Calculated properties

compound	space group	method	electronic density of states near the Fermi level (within about 0.4 eV) [states/eV per atom]	electron spin polarization in an energy window around EF [%]	largest on-site spin moment [μB]	experiment
Th3P4-type Np3As4	I-43d	AM05	2.553	88.13	3.098	ordered moment = 1.7 μB (for Np, 0 K, Mössbauer spectroscopy)